Formula & Space group & System & Method & Remark & Result \\
\hline
non-crystalline InGaZnO$_{4}$ & - & O atom (bonded to 1 In, 1 Ga and 1 Zn; 3.40 Å from the defect) at an O vacancy (charge 0; the missing O was bonded to 1 In, 1 Ga and 2 Zn; nearest metals In at 1.7 Å, Zn at 1.9 Å, Zn at 2.1 Å, Ga at 2.6 Å and In at 3.3 Å) & HSE06 on r²SCAN geometries & such values missed their lab check; a learned potential made the glass; the sign means little, as η is near 1 & ¹⁷O QCC (C_Q) 3.94 MHz \\
isolated Co adatom on Co(0001) with 0.25 ML S & - & - & r²SCAN+rVV10 & not checked against measurements; the added element's arrangement is assumed & adatom migration barrier for hopping in the most favourable direction 0.460 eV \\
ferroelectric LiTaO3 & R3c & La on Ta's site & DD-RSH-CAM & less sure for a partly filled d or f shell & E(+2/+4) - E$_{VBM}$ 2.07 eV; E$_{CBM}$ - E(+2/+4) 4.55 eV; E(−2/+2) - E$_{VBM}$ 2.31 eV; E$_{CBM}$ - E(−2/+2) 4.31 eV \\
CH$_{3}$CH$_{2}$CH$_{3}$ adsorbed on Ni-terminated δ-Ni$_{2}$Si(100) (axes b < a < c) & - & - & rev-vdW-DF2 & this method missed its lab check on binding energies & harmonic free energy of adsorption at 10 Pa and 200 °C 0.60 eV; harmonic free energy of adsorption at 10 Pa and 300 °C 0.83 eV; harmonic free energy of adsorption at 10 Pa and 400 °C 1.06 eV \\
surface dissociation of adsorbed H$_{2}$ to 2 adsorbed H atoms on the silicon-terminated (111) facet of CoSi$_{2}$ & - & - & harmonic transition-state theory on optB88-vdW//rev-vdW-DF2 & the same calculation in rev-vdW-DF2 missed its lab check on barriers; the saddle is mainly another motion than the bond's breaking & log10 of the rate constant of the forward reaction in s⁻¹ at 200 °C 4.4; log10 of the rate constant of the forward reaction in s⁻¹ at 300 °C 5.5; log10 of the rate constant of the forward reaction in s⁻¹ at 400 °C 6.3; lg(k$_{rev}$/s⁻¹) at 300 °C, site-normalised, unit coverages 4.3; log10 of the reaction probability per incident gas molecule at 300 °C -5.6 \\
clean Mo(110) & - & Si atom (in SiH; bonded to H, and to 4 Mo of the surface) of reacted SiH2 (split into SiH (on Mo) and H (on Mo)), at a coverage of 0.89/nm² & r²SCAN+rVV10 & other products may be lower & bonded Si–H distance 1.49 angstrom; minimum Si–Mo bond distance to the substrate 2.43 angstrom; longest Si–Mo bond length to the surface 2.92 angstrom; vertical position with respect to the top non-H surface atom prior to adsorption 1.8 angstrom \\
bare Ru(0001) & - & tricarbonyl(trimethylenemethane)ruthenium adsorbed on a full inhibitor layer of ethanol (bound by EtOH → C2H5O* + ½ H2; 5.7 per nm²), less one molecule per cell,, 1.57 nm² cell & optB88-vdW//r²SCAN+rVV10 & not checked against measurements; it binds more strongly between the inhibitors & adsorption energy of the intact molecule, negative when bound -0.53 eV \\
InP & - & Sb at the P position (Sb$_{\mathrm{P}}$), growth conditions chosen to minimise the dopant's formation energy, chemical potentials of 0 eV (Sb) and -0.3 eV (P) referenced to the elements & r²SCAN+rVV10 with HSE06 band edges & not checked against measurements & E$_{form}$ at the VBM (q = 0) 0.38 eV; E$_{form}$ (E$_{F}$ at midgap) 0.38 eV \\
gas-phase dissociative electron attachment e⁻ + FeCpH(CO) → FeH(CO) + Cp⁻ & - & - & ωB97M-V//ωB97X-D3(BJ) & not checked against measurements & thermochemical threshold at 0 K 1.35 eV \\
Si & - & pair made of substitutional Ga and C in an interstitial position (Ga$_{\mathrm{Si}}$–C$_{\mathrm{i}}$), charge 0, spin 1/2, about C2v symmetry, nucleus: Ga with 1 C at 1.92 Å and 2 Si at 2.32 Å, part of the defect, 1.92 Å from the atom with the most spin & PBEsol on HSE06 geometries & - & net spin within the atom's Voronoi cell 0.004 electrons \\
(212) twin boundary in rutile SnO2 & - & - & DFT-PBEsol & from thin grains and few k-points, so it can be tenths of an eV off; the two grains' band edges are offset, which narrows the gap & highest occupied level minus bulk valence band maximum -0.07 eV; lowest unoccupied level measured from the bulk CBM 0.00 eV \\
carbon–strontium neutral-atom pair in isolation & - & collision treated classically, repulsive wall only, lowest state found, as a function of relative translational energy & scalar-relativistic ωB97M-V & not checked against measurements & momentum-transfer cross section at 100 eV 2.52 Å²; momentum-transfer cross section at 300 eV 1.45 Å²; momentum-transfer cross section at 1000 eV 0.655 Å²; momentum-transfer cross section at 3000 eV 0.280 Å² \\
1L-NbOBr$_{2}$ in the NbOI$_{2}$-type phase & - & under +2% biaxial strain, relaxed from a polar initial structure & r²SCAN+rVV10 & not checked against measurements & valence band maximum relative to the vacuum above (at X) -5.900 eV; Y-point conduction-band minimum (CBM) measured from the upper-surface vacuum level -4.706 eV \\
gaseous AuMe(N2) & - & name: (dinitrogen)(methyl)gold & binary-encounter-Bethe (BEB) theory on Hartree-Fock orbitals with an ωB97M-V threshold & not checked against measurements; Hartree-Fock's electronic state may differ from DFT's & total cross section for ionization by electron impact at 70 eV 11.4 Å²; total cross section for ionization by electron impact at 100 eV 11.4 Å²; total cross section for ionization by electron impact at 200 eV 9.38 Å²; total cross section for ionization by electron impact at 500 eV 5.71 Å²; total cross section for ionization by electron impact at 1000 eV 3.51 Å² \\
an O vacancy near the interface of orthorhombic Hf0.5Zr0.5O2(100) on amorphous SiO2 & - & 5.0 Å into the amorphous SiO2 from interface 1, total charge 0, reaction: Si-Si + a free H atom → Si• + H-Si, or a bridge of H & RPBE & one path at one site in one model; may include a change elsewhere in the stack; the start is hardly a minimum; not checked against measurements & energy of the initial state relative to the neutral site alone and a free H atom 0.14 eV \\
gas-phase dissociative ionization e⁻ + GaHEt2 → GaHEt⁺ + C2H5 + 2 e⁻ & - & - & PBE0-D3(BJ)//ωB97X-D3(BJ) & not checked against measurements & thermochemical threshold at 0 K 9.19 eV \\
gas-phase reaction TeHEt → TeH2 + C2H4 & - & - & ωB97M-V//PBE0-D3(BJ) & not checked against measurements & ΔrH(298 K) 92.8 kJ mol⁻¹; Gibbs free energy of reaction at 298 K and 1 bar 53 kJ mol⁻¹; Gibbs free energy of reaction at 500 K and 1 bar 27 kJ mol⁻¹; Gibbs free energy of reaction at 700 K and 1 bar 0.0 kJ mol⁻¹ \\
interstitial C near the SiO$_{2}$/4H-SiC interfaces on both polar faces & - & 0.6 Å into the amorphous SiO2 from interface 2, the C face, (000-1), of 4H-SiC against SiO2, bonded to 1 C + 2 O at charge +2, bonded to 1 C + 1 H + 1 O + 1 Si at charge -2 & DFT-HSE06 & one site in one model & M$_{tot}$ (spin) for charge state 0 0.00 μ_B; shortest bond distance from the C atom, to a neighbouring O, charge state 0 1.219 angstrom; IAO partial charge on C (charge state 0) 0.07 e \\
C$_{2}$H$_{4}$* dissociation to CH$_{2}$CH* + H* at the (111) surface of platinum & - & - & optB88-vdW//rev-vdW-DF2 & the same calculation in rev-vdW-DF2 missed its lab check & intrinsic activation energy of the surface step, from the adsorbed reactant 0.84 eV; TS energy vs. gas-phase reactant -0.62 eV \\
a-Si$_{2}$N$_{2}$O (NH$_{2}$: 1.7 nm⁻², OH: 3.4 nm⁻², NH: 3.4 nm⁻²) & - & reaction N-H* + GeCl4 → N-GeCl3* + HCl, A = 1.18 nm², P = 10 Pa & transition-state theory on ωB97M-V//r²SCAN+rVV10 & not checked against measurements; its edge-sharing tetrahedra may be unusually reactive; one patch of a glass that a learned potential made; the slab has a lower form & Arrhenius activation energy for desorption of the gaseous product at 250 °C 0.30 eV; lg(k$_{des}$/s⁻¹) for gaseous product desorption, T = 250 °C 12.3 \\
Pt5GaP & P4/mmm & r2SCAN structure & r²SCAN + Boltzmann transport with a constant mean free path & this method missed its lab check; the lattice has imaginary phonons at 295 K in one or more functionals; the bands' parts of the mean Hall coefficient nearly cancel, so unequal scattering could change even its sign & 1/(e·abs(mean R$_{H}$)) at 295 K 1.17 ×10²² cm⁻³; Hall mobility at 295 K divided by the mean free path in nm 1.41 cm2/V·s \\
In-Ga-Zn oxide (amorphous, 3:1:2 metal atomic ratio) & - & In atom (bonded to 5 O; 3.02 Å from the defect) at an O vacancy holding two H (charge +2; as one H on metal and a hydroxyl; the missing O was bonded to 4 In; nearest metals In at 2.0 Å, In at 2.2 Å, In at 2.3 Å, In at 2.5 Å and Ga at 3.5 Å) & DFT-r2SCAN & not checked against measurements; a learned potential made the glass; includes a lasting rearrangement of the glass; without the cell's charged background, about 0.2 eV higher per unit of positive charge; with the core hole its sign may differ & initial-state In 1s core-level shift (CLS) from the mean In binding energy in the defect-free film 0.41 eV; initial-state ΔBE(In 1s) vs. the same atom without the defect 0.17 eV \\
SiCl4 adsorbed on dried amorphous SiO2, with strained, exposed Si and 1.4 free OH per nm² & - & coverage 0.69 per nm², intact & r²SCAN+rVV10 & one small patch, and a learned potential made the glass; the surface is metastable, as it has a lower form; at best metastable, as a reacted form is lower in r2SCAN+rVV10 & shortest O-H···Cl hydrogen bond length, from surface H to acceptor Cl 2.41 angstrom; largest Δr(Si–Cl) upon adsorption 0.020 angstrom \\
aqueous half-reaction [RuF(OH)4(H2O)]⁻ + H⁺ + e⁻ ⇌ [RuF(OH)3(H2O)2]⁻ & - & - & ωB97M-V/SMD//B3LYP-D4 with no outer waters & this method missed its lab check; the method's mean absolute error on like measurements is 0.49 V & standard electrode potential relative to the standard hydrogen electrode (SHE) 0.49 V \\